Relaxed structures from a DFT study of interstitial Au at the perfect 60° dislocation in Si (Fd-3m)

They can include metastable forms and reference structures, such as a clean host or a free molecule. Learned potentials proposed many of the starting structures, and made any amorphous part.

The defect in the dipole's cell (AuSi576, charge -1), relaxed in r2SCAN:
577
Lattice="18.2425 -18.9558 -1.0481 21.6862 18.9558 0.6063 0 0 15.3992" pbc="T T T"
Au 30.027 -1.523 -0.18
Si 23.815 -0.4 -0.188
Si 25.96 0.448 -0.188
Si 17.61 -2.762 -0.066
Si 19.855 -16.198 0.006
Si 22.129 -15.394 0.018
Si 20.042 -6.718 0.046
Si 22.25 -5.923 0.043
Si 15.463 -3.6 0.003
Si 22.068 -3.559 -0.04
Si 24.266 -2.741 -0.025
Si 15.575 -15.393 0.063
Si 15.681 -13.055 0.133
Si 22.288 -13.03 0.067
Si 24.554 -12.269 0.108
Si 17.879 -12.232 0.084
Si 17.902 -9.879 0.103
Si 24.587 -9.88 0.104
Si 20.109 -9.078 0.077
Si 13.494 -6.84 0.142
Si 26.807 -6.662 0.113
Si 15.634 -5.953 0.083
Si 28.617 -3.422 0.075
Si 11.289 -3.183 0.139
Si 13.543 -9.158 0.172
Si 26.836 -9.084 0.162
Si 29.061 -5.797 0.167
Si 11.343 -9.891 0.34
Si 10.886 -0.934 0.326
Si 32.135 -2.499 0.383
Si 9.122 -6.145 0.479
Si 38.83 -0.43 0.509
Si 32.492 -0.183 0.477
Si 34.721 0.504 0.511
Si 6.907 -6.786 0.6
Si 9.133 -3.857 0.585
Si 35.055 2.81 0.732
Si 4.979 -2.74 0.752
Si 30.816 3.829 0.909
Si 33.039 6.757 0.879
Si 5.433 -0.405 0.964
Si 7.706 0.316 1.032
Si 1.164 0.421 0.969
Si 30.82 6.118 1.004
Si 8.406 2.624 1.129
Si 28.599 9.861 1.138
Si 29.097 0.833 1.182
Si 28.67 3.108 1.329
Si 10.842 3.294 1.338
Si 10.845 5.748 1.292
Si 26.448 6.8 1.33
Si 13.087 9.063 1.31
Si 26.401 9.123 1.302
Si 24.295 13.069 1.345
Si 17.677 5.91 1.43
Si 24.299 5.934 1.393
Si 13.094 6.637 1.356
Si 19.889 6.707 1.429
Si 19.835 9.069 1.398
Si 15.343 9.855 1.372
Si 22.046 9.877 1.373
Si 15.399 12.246 1.371
Si 22.09 12.236 1.392
Si 17.67 13.012 1.41
Si 24.448 15.423 1.414
Si 15.619 2.725 1.492
Si 22.309 2.747 1.539
Si 17.828 3.545 1.512
Si 24.461 3.582 1.476
Si 17.866 15.373 1.463
Si 20.134 16.188 1.474
Si 13.968 -0.458 1.671
Si 20.529 -0.412 1.722
Si 16.106 0.388 1.659
Si 22.707 0.406 1.731
Si 27.164 -0.298 1.771
Si 18.798 -15.393 1.946
Si 18.734 -3.568 1.877
Si 14.364 -2.809 1.923
Si 20.914 -2.759 1.867
Si 16.573 -16.237 1.972
Si 18.954 -13.035 2.001
Si 21.186 -12.232 1.995
Si 21.222 -9.868 2.003
Si 16.802 -9.096 2.034
Si 23.455 -9.082 2.02
Si 16.732 -6.744 2.009
Si 23.403 -6.706 1.982
Si 18.915 -5.927 1.964
Si 25.631 -5.891 2.023
Si 12.354 -3.911 2.043
Si 25.432 -3.514 1.969
Si 27.634 -2.633 2.048
Si 14.602 -12.261 2.068
Si 14.62 -9.926 2.095
Si 27.973 -9.918 2.106
Si 30.223 -6.61 2.129
Si 12.43 -6.194 2.119
Si 32.524 -5.894 2.242
Si 10.239 -9.169 2.303
Si 31.261 0.716 2.28
Si 10.225 -6.868 2.363
Si 32.756 -3.525 2.376
Si 35.065 -2.766 2.369
Si 5.858 -5.962 2.549
Si 8.114 -2.949 2.544
Si 35.573 -0.432 2.453
Si 37.824 0.382 2.461
Si 5.926 -3.633 2.644
Si 34.006 3.62 2.678
Si 10.839 -0.901 2.771
Si 31.797 2.948 2.775
Si 34.081 5.948 2.778
Si 2.202 -0.394 2.896
Si 4.481 0.415 2.934
Si 8.561 -0.666 2.952
Si 4.971 2.749 2.991
Si 29.725 6.82 2.978
Si 29.7 9.124 3.035
Si 7.309 3.472 3.057
Si 7.429 5.862 3.089
Si 27.564 6.023 3.232
Si 9.713 6.605 3.192
Si 11.959 9.908 3.213
Si 25.311 9.929 3.221
Si 12.147 2.626 3.318
Si 14.285 5.877 3.301
Si 16.52 6.688 3.342
Si 23.193 6.726 3.317
Si 16.481 9.066 3.307
Si 23.136 9.081 3.292
Si 18.719 9.854 3.324
Si 18.772 12.22 3.335
Si 25.339 12.258 3.254
Si 21.008 13.028 3.329
Si 25.559 2.796 3.42
Si 14.392 3.494 3.38
Si 21.175 3.558 3.445
Si 27.663 3.69 3.358
Si 21.009 5.915 3.36
Si 21.195 15.387 3.391
Si 23.43 16.226 3.37
Si 12.681 0.305 3.498
Si 18.991 2.748 3.459
Si 17.213 -0.422 3.627
Si 19.377 0.402 3.62
Si 23.908 -0.39 3.683
Si 26.077 0.488 3.694
Si 15.474 -3.602 3.849
Si 22.059 -3.557 3.824
Si 17.619 -2.766 3.793
Si 19.86 -16.191 3.861
Si 15.51 -15.433 3.902
Si 22.13 -15.383 3.87
Si 22.291 -13.021 3.918
Si 17.862 -12.25 3.934
Si 20.103 -9.084 3.927
Si 20.041 -6.721 3.894
Si 15.635 -5.957 3.939
Si 22.25 -5.922 3.895
Si 11.21 -3.002 3.851
Si 24.258 -2.741 3.86
Si 15.656 -13.08 3.972
Si 24.558 -12.258 3.956
Si 17.894 -9.891 3.953
Si 24.597 -9.869 3.952
Si 26.849 -9.072 4.011
Si 13.508 -6.875 4.047
Si 26.831 -6.651 3.965
Si 29.081 -5.766 4.027
Si 29.068 -3.322 3.96
Si 13.549 -9.185 4.053
Si 11.343 -9.907 4.197
Si 31.511 -2.634 4.191
Si 32.117 -0.31 4.22
Si 9.131 -6.099 4.316
Si 34.454 0.409 4.33
Si 6.917 -6.759 4.442
Si 9.125 -3.799 4.407
Si 38.847 -0.433 4.375
Si 5.006 -2.743 4.62
Si 34.97 2.731 4.566
Si 33.032 6.74 4.739
Si 1.157 0.431 4.819
Si 30.826 3.782 4.778
Si 5.535 -0.418 4.856
Si 30.816 6.081 4.866
Si 7.877 0.294 4.97
Si 8.439 2.629 4.99
Si 28.601 9.887 4.983
Si 10.85 5.752 5.146
Si 26.436 6.841 5.123
Si 26.398 9.155 5.121
Si 10.856 3.301 5.196
Si 24.3 5.941 5.238
Si 13.097 6.64 5.205
Si 13.086 9.063 5.16
Si 19.835 9.068 5.25
Si 15.342 9.853 5.224
Si 22.047 9.877 5.225
Si 15.392 12.242 5.226
Si 22.092 12.237 5.245
Si 24.302 13.063 5.206
Si 15.608 2.726 5.338
Si 28.739 2.968 5.317
Si 24.451 3.588 5.331
Si 17.673 5.907 5.282
Si 19.887 6.705 5.281
Si 17.663 13.009 5.261
Si 17.878 15.372 5.335
Si 24.466 15.419 5.28
Si 20.14 16.189 5.332
Si 22.301 2.755 5.383
Si 17.823 3.541 5.362
Si 13.833 -0.502 5.493
Si 15.999 0.378 5.493
Si 20.54 -0.412 5.556
Si 22.704 0.412 5.55
Si 18.734 -3.572 5.735
Si 20.911 -2.76 5.725
Si 27.252 -0.32 5.679
Si 16.548 -16.237 5.812
Si 18.782 -15.397 5.793
Si 21.182 -12.234 5.845
Si 23.411 -6.702 5.831
Si 18.92 -5.93 5.815
Si 12.278 -3.742 5.805
Si 25.528 -3.507 5.787
Si 14.362 -2.811 5.758
Si 27.783 -2.641 5.846
Si 18.948 -13.039 5.85
Si 14.613 -12.282 5.922
Si 21.223 -9.868 5.853
Si 16.804 -9.098 5.885
Si 23.459 -9.08 5.869
Si 16.739 -6.744 5.86
Si 12.381 -6.067 5.936
Si 25.645 -5.888 5.87
Si 14.634 -9.956 5.954
Si 27.977 -9.913 5.956
Si 30.226 -6.615 5.98
Si 10.242 -9.148 6.145
Si 32.513 -5.876 6.087
Si 32.641 -3.488 6.125
Si 10.216 -6.845 6.203
Si 34.991 -2.758 6.187
Si 31.397 0.643 6.228
Si 35.502 -0.43 6.25
Si 37.779 0.385 6.286
Si 5.877 -5.959 6.405
Si 8.179 -2.95 6.417
Si 29.113 0.867 6.401
Si 5.976 -3.626 6.508
Si 34.031 3.612 6.536
Si 31.841 2.926 6.637
Si 34.092 5.94 6.63
Si 2.185 -0.392 6.728
Si 4.444 0.427 6.745
Si 4.973 2.755 6.834
Si 29.718 6.844 6.817
Si 8.767 -0.724 6.91
Si 7.311 3.488 6.898
Si 7.429 5.872 6.935
Si 29.703 9.145 6.876
Si 9.713 6.611 7.042
Si 27.589 3.88 7.125
Si 27.513 6.163 7.054
Si 23.142 9.083 7.142
Si 11.962 9.909 7.066
Si 25.329 9.903 7.081
Si 25.358 12.243 7.11
Si 12.15 2.595 7.177
Si 14.389 3.485 7.233
Si 14.281 5.87 7.154
Si 21.016 5.915 7.21
Si 16.516 6.684 7.193
Si 23.201 6.731 7.166
Si 16.478 9.063 7.158
Si 18.715 9.852 7.173
Si 18.766 12.218 7.185
Si 21.003 13.024 7.179
Si 21.191 15.382 7.244
Si 23.418 16.228 7.215
Si 18.992 2.749 7.308
Si 25.569 2.792 7.253
Si 21.178 3.556 7.297
Si 17.207 -0.417 7.441
Si 12.746 0.279 7.423
Si 19.383 0.402 7.448
Si 23.821 -0.4 7.512
Si 25.963 0.442 7.506
Si 17.596 -2.761 7.632
Si 19.853 -16.198 7.706
Si 22.129 -15.393 7.718
Si 20.043 -6.721 7.745
Si 22.253 -5.923 7.742
Si 15.453 -3.6 7.702
Si 22.092 -3.559 7.658
Si 24.304 -2.738 7.676
Si 15.518 -15.437 7.764
Si 15.659 -13.087 7.832
Si 22.291 -13.027 7.767
Si 24.559 -12.263 7.807
Si 17.861 -12.249 7.785
Si 17.896 -9.891 7.803
Si 24.599 -9.87 7.804
Si 20.105 -9.083 7.777
Si 13.493 -6.839 7.841
Si 26.841 -6.646 7.815
Si 15.632 -5.952 7.782
Si 29.094 -3.306 7.833
Si 11.289 -3.182 7.839
Si 13.543 -9.157 7.872
Si 26.852 -9.071 7.862
Si 29.091 -5.757 7.879
Si 11.344 -9.888 8.04
Si 10.887 -0.933 8.027
Si 31.543 -2.638 8.054
Si 32.262 -0.338 8.147
Si 9.122 -6.143 8.179
Si 38.821 -0.431 8.209
Si 34.537 0.39 8.215
Si 6.908 -6.787 8.302
Si 9.134 -3.856 8.285
Si 34.987 2.723 8.426
Si 4.989 -2.741 8.45
Si 30.817 3.832 8.596
Si 33.039 6.761 8.577
Si 5.439 -0.406 8.663
Si 7.71 0.316 8.731
Si 1.159 0.419 8.669
Si 30.824 6.118 8.699
Si 8.409 2.624 8.829
Si 28.599 9.861 8.841
Si 29.064 0.899 8.85
Si 28.66 3.149 9.028
Si 10.843 3.294 9.038
Si 10.845 5.747 8.992
Si 26.445 6.809 9.031
Si 13.086 9.061 9.01
Si 26.4 9.129 9.004
Si 24.298 13.065 9.044
Si 17.676 5.91 9.13
Si 24.298 5.936 9.09
Si 13.094 6.636 9.056
Si 19.889 6.707 9.128
Si 19.836 9.068 9.097
Si 15.34 9.86 9.071
Si 22.047 9.875 9.073
Si 22.092 12.233 9.091
Si 15.387 12.253 9.07
Si 17.658 13.017 9.11
Si 24.461 15.418 9.112
Si 15.618 2.727 9.191
Si 22.309 2.75 9.235
Si 17.827 3.546 9.211
Si 24.46 3.586 9.167
Si 17.832 15.382 9.161
Si 20.114 16.188 9.172
Si 13.967 -0.458 9.371
Si 20.525 -0.411 9.417
Si 16.105 0.389 9.359
Si 22.702 0.408 9.423
Si 20.902 -2.761 9.546
Si 27.188 -0.292 9.453
Si 18.789 -15.394 9.642
Si 18.725 -3.57 9.565
Si 25.529 -3.496 9.633
Si 14.36 -2.809 9.624
Si 16.561 -16.242 9.666
Si 18.951 -13.036 9.698
Si 21.185 -12.231 9.692
Si 21.226 -9.865 9.701
Si 16.797 -9.101 9.732
Si 23.461 -9.075 9.717
Si 16.729 -6.748 9.707
Si 23.414 -6.697 9.678
Si 18.911 -5.929 9.66
Si 25.647 -5.88 9.714
Si 12.351 -3.912 9.744
Si 27.778 -2.609 9.694
Si 14.594 -12.27 9.765
Si 14.616 -9.933 9.792
Si 27.976 -9.919 9.806
Si 30.226 -6.621 9.829
Si 12.429 -6.194 9.819
Si 32.514 -5.884 9.945
Si 10.238 -9.169 10.003
Si 32.64 -3.5 9.992
Si 34.992 -2.765 10.048
Si 31.195 0.696 9.966
Si 10.224 -6.867 10.064
Si 35.54 -0.443 10.132
Si 5.859 -5.963 10.25
Si 8.116 -2.949 10.246
Si 37.799 0.381 10.151
Si 5.93 -3.634 10.346
Si 33.989 3.602 10.367
Si 10.84 -0.901 10.473
Si 31.784 2.919 10.455
Si 34.074 5.933 10.472
Si 2.208 -0.396 10.59
Si 4.486 0.414 10.631
Si 8.563 -0.666 10.653
Si 4.974 2.748 10.689
Si 29.728 6.812 10.677
Si 29.701 9.119 10.737
Si 7.311 3.472 10.755
Si 7.431 5.862 10.788
Si 27.56 6.037 10.939
Si 9.714 6.604 10.893
Si 11.961 9.903 10.916
Si 25.311 9.929 10.925
Si 12.148 2.626 11.018
Si 14.285 5.877 11.002
Si 16.519 6.689 11.041
Si 23.193 6.726 11.016
Si 16.48 9.068 11.005
Si 23.137 9.08 10.992
Si 18.719 9.854 11.021
Si 18.771 12.22 11.029
Si 25.34 12.258 10.957
Si 21.009 13.026 11.025
Si 25.557 2.801 11.11
Si 14.393 3.495 11.081
Si 21.175 3.557 11.142
Si 27.657 3.707 11.057
Si 21.009 5.915 11.059
Si 21.204 15.384 11.074
Si 23.437 16.224 11.061
Si 12.682 0.305 11.199
Si 18.991 2.748 11.157
Si 17.213 -0.423 11.325
Si 19.377 0.401 11.317
Si 23.903 -0.386 11.368
Si 26.072 0.494 11.368
Si 15.473 -3.604 11.547
Si 22.049 -3.559 11.485
Si 17.618 -2.767 11.487
Si 24.242 -2.74 11.486
Si 19.861 -16.191 11.552
Si 15.506 -15.434 11.598
Si 22.131 -15.383 11.565
Si 22.292 -13.021 11.614
Si 17.86 -12.251 11.631
Si 17.893 -9.892 11.65
Si 20.102 -9.085 11.624
Si 20.038 -6.722 11.589
Si 15.633 -5.96 11.637
Si 22.247 -5.923 11.585
Si 11.211 -3.002 11.554
Si 15.654 -13.081 11.669
Si 24.558 -12.259 11.653
Si 24.597 -9.869 11.651
Si 26.849 -9.072 11.71
Si 13.506 -6.88 11.745
Si 26.83 -6.651 11.661
Si 29.08 -5.765 11.722
Si 29.058 -3.32 11.687
Si 13.545 -9.191 11.75
Si 11.338 -9.916 11.894
Si 31.516 -2.637 11.911
Si 32.112 -0.312 11.903
Si 9.131 -6.099 12.016
Si 34.452 0.406 12.02
Si 6.917 -6.76 12.143
Si 9.126 -3.799 12.111
Si 38.852 -0.433 12.051
Si 5.005 -2.742 12.318
Si 34.966 2.729 12.258
Si 33.026 6.728 12.434
Si 1.16 0.431 12.506
Si 30.829 3.75 12.47
Si 5.535 -0.418 12.555
Si 30.811 6.059 12.566
Si 7.877 0.294 12.67
Si 8.439 2.629 12.69
Si 28.602 9.885 12.683
Si 10.85 5.752 12.847
Si 26.435 6.842 12.831
Si 26.398 9.157 12.827
Si 10.856 3.301 12.896
Si 24.3 5.941 12.937
Si 13.097 6.639 12.907
Si 13.087 9.062 12.861
Si 19.835 9.068 12.948
Si 15.343 9.855 12.922
Si 22.047 9.876 12.924
Si 15.395 12.244 12.919
Si 22.092 12.236 12.943
Si 24.302 13.064 12.906
Si 15.609 2.725 13.039
Si 28.736 2.96 13.01
Si 24.45 3.588 13.026
Si 17.673 5.906 12.981
Si 19.887 6.704 12.981
Si 17.666 13.009 12.957
Si 17.887 15.37 12.982
Si 24.465 15.42 12.977
Si 20.147 16.189 13.005
Si 22.301 2.754 13.081
Si 17.825 3.54 13.062
Si 13.835 -0.503 13.193
Si 16.001 0.376 13.193
Si 22.705 0.412 13.245
Si 20.541 -0.412 13.252
Si 18.74 -3.572 13.426
Si 25.389 -3.534 13.432
Si 20.918 -2.76 13.407
Si 27.21 -0.321 13.359
Si 16.561 -16.232 13.503
Si 18.792 -15.395 13.486
Si 18.95 -13.037 13.546
Si 21.183 -12.237 13.542
Si 23.394 -6.715 13.527
Si 18.921 -5.929 13.512
Si 12.282 -3.744 13.506
Si 14.366 -2.813 13.459
Si 27.584 -2.677 13.455
Si 14.614 -12.282 13.62
Si 21.217 -9.872 13.551
Si 16.805 -9.097 13.583
Si 23.451 -9.09 13.566
Si 16.739 -6.743 13.558
Si 12.382 -6.07 13.635
Si 25.62 -5.904 13.558
Si 14.634 -9.955 13.652
Si 27.975 -9.911 13.656
Si 30.231 -6.607 13.671
Si 10.242 -9.153 13.843
Si 32.529 -5.881 13.792
Si 32.774 -3.502 13.764
Si 10.216 -6.849 13.902
Si 35.082 -2.761 13.863
Si 35.545 -0.421 13.926
Si 31.437 0.635 13.928
Si 37.811 0.387 13.972
Si 5.875 -5.957 14.105
Si 8.176 -2.949 14.119
Si 29.113 0.82 14.11
Si 5.971 -3.625 14.209
Si 34.039 3.613 14.233
Si 34.089 5.943 14.327
Si 2.181 -0.39 14.422
Si 4.441 0.428 14.442
Si 31.842 2.939 14.352
Si 4.971 2.755 14.531
Si 29.719 6.834 14.515
Si 8.764 -0.724 14.611
Si 7.309 3.488 14.596
Si 7.428 5.873 14.634
Si 29.703 9.138 14.574
Si 9.713 6.612 14.742
Si 27.595 3.85 14.833
Si 27.518 6.143 14.754
Si 23.141 9.083 14.842
Si 11.963 9.913 14.766
Si 25.327 9.906 14.783
Si 25.356 12.246 14.812
Si 12.15 2.594 14.877
Si 14.39 3.484 14.934
Si 14.281 5.869 14.854
Si 21.016 5.913 14.911
Si 16.516 6.683 14.892
Si 23.201 6.729 14.867
Si 16.479 9.062 14.855
Si 18.716 9.851 14.872
Si 18.769 12.217 14.88
Si 21.004 13.025 14.876
Si 21.185 15.383 14.931
Si 23.414 16.231 14.909
Si 18.994 2.747 15.008
Si 25.56 2.792 14.954
Si 21.179 3.554 14.997
Si 17.211 -0.419 15.141
Si 12.746 0.278 15.122
Si 19.387 0.4 15.149
